## C₃H₉Cl₂CuNO₂ (space group P2₁/c, #14)
r2SCAN+rVV10 results
minimum Cu–Cl interatomic distance: 2.25 angstrom

## Ni2SnSe3 (space group P-3m1)
r²SCAN results
minimum Ni–Se interatomic distance: 2.36 angstrom
minimum Ni–Sn interatomic distance: 2.74 angstrom